Calculated properties

compound; symmetry; system; theory; mean lattice thermal conductivity at 300 K by the Boltzmann equation in a learned potential [W/(m K)]; lattice thermal conductivity in its best direction at 300 K by the Boltzmann equation in a learned potential [W/(m K)]; lattice thermal conductivity in its worst direction at 300 K by the Boltzmann equation in a learned potential [W/(m K)]; ratio of the best direction's lattice thermal conductivity to the worst's at 300 K by the Boltzmann equation in a learned potential; mean lattice thermal conductivity with one isotope of each element at 300 K by the Boltzmann equation in a learned potential [W/(m K)]; mean width of the phonons, as a share of their frequency, at 300 K by the Boltzmann equation in a learned potential [%]
lanthanum yttriate; Cm; temperature: 300; Boltzmann equation in PET-MAD, on a structure that the potential relaxed and DFT didn't; 3.40; 3.88; 3.05; 1.27; 3.40; 3.4
CsGaSnTe4; I222; temperature: 300; Boltzmann equation in PET-MAD, on a structure that the potential relaxed and DFT didn't; 0.93; 2.13; 0.32; 6.71; 0.94; 3.3